First-principles data

Crystal	Space group	Theory	Remark	Total-energy difference E − E_R-3c [meV/atom]
rhombohedral NbLiO3	No. 161	r2SCAN	doubtful: it includes the strain energy of another functional's geometry	-33.52